At the r²SCAN on r²SCAN+rVV10 geometries level, a free-standing (010) film of 6 cation layers cut from non-polar orthorhombic (Pbcn) Hf0.5Zr0.5O2 (indexed on a 4.9 × 5.7 × 5.2 Å cell, Hf and Zr in alternate planes, bare) (remark: not checked against measurements) shows a surface energy σ (mean of both faces) of 1.42 J/m², a relative energy with the bulk monoclinic (P21/c) phase set to zero of 489.1 meV per cation, a ΔE$_{bulk}$ of the parent phase relative to the m-phase (P21/c) of 107.4 meV per cation and an abs. face-to-face vacuum-level offset of 0.32 eV.
According to one-shot HSE06 on r²SCAN+rVV10 orbitals and geometries, an unsupported (0001) nanosheet of 10 cation layers taken from the wurtzite polymorph of GaN (P6_3mc) ((2×2) cell, F⁻(ads) on the + face, H⁺(ads) on the − face, 3 of each per 35 Å²) (remark: not checked against measurements) has a surface energy σ (mean of both faces, relative to the crystal and free HF at 0 K) of 0.17 J/m² and an E$_{rel}$ (refs. bulk P63mc WZ and free HF, 0 K) of 18.9 meV per cation.
According to one-shot HSE06 on r²SCAN+rVV10 orbitals and geometries, an unsupported 8-cation-layer ZrO$_{2}$ (011) slab cleaved from the monoclinic P21/c phase (38 Å² surface cell, 1 O swapped for NH on each of the top and bottom faces) (remark: not checked against measurements) has a surface energy σ (mean of both faces, relative to the crystal and free NH3 and H2O at 0 K) of 1.91 J/m², a ΔE vs. bulk m-phase (P21/c) and free NH$_{3}$ and H$_{2}$O at 0 K of 566.6 meV per cation and a reaction energy relative to the bare film per O replaced by NH, with NH$_{3}$ consumed and H$_{2}$O released (negative if favorable) of 1.014 eV.
According to LDA on r²SCAN+rVV10 geometries, an unsupported 12-cation-layer HfO$_{2}$ (010) slab cleaved from the monoclinic P21/c phase (clean slab) (remark: not checked against measurements) has a surface energy σ (mean of both faces) of 1.75 J/m², a relative energy with the bulk monoclinic (P21/c) phase set to zero of 239.8 meV per cation and an abs. face-to-face vacuum-level offset of 0.00 eV.
According to PBEsol on r²SCAN+rVV10 geometries, a free-standing (001) film of 6 cation layers cut from θ (C2/m) Al2O3 (indexed on a 11.8 × 2.9 × 5.6 Å cell, 2×1 cell, with 3 H2O taken up on each face per 34 Å² cell) (remark: the same calculation in r2SCAN+rVV10 missed its lab check) has a surface energy σ (mean of both faces, relative to the crystal and free H2O at 0 K) of -0.53 J/m² and a reaction energy per H$_{2}$O taken up by the bare film (negative if exothermic) of -2.052 eV.
At the one-shot HSE06 on r²SCAN+rVV10 orbitals and geometries level, a free-standing rutile (P42/mnm) TiO$_{2}$(101) slab with 6 cation layers ((2×1) surface cell of 50 Å², 5 HF adsorbed per side) (remark: not checked against measurements) shows a surface energy σ (mean of both faces, relative to the crystal and free HF at 0 K) of -1.04 J/m² and a reaction energy per HF taken up by the bare film (negative if exothermic) of -1.336 eV.
According to LDA on rescaled PBEsol geometries, the (111) surface of Pb [Fm-3m] (unreconstructed) (remark: not checked against measurements) has a surface energy σ of 0.44 J/m². Measurements on Pb (fcc, Fm-3m) find a mean surface energy of 0.61 J/m² (best value, extrapolated to 0 K).
At the r²SCAN+rVV10//rev-vdW-DF2 level, the (20-21) surface of Pd2Si [P-62m] (outer planes as cut: Pd/Pd2Si/Si/Pd at depths of 0.0/0.1/0.4/0.5 Å) (remark: not checked against measurements) shows a surface energy σ (at mid-range chemical potentials) of 2.06 J/m².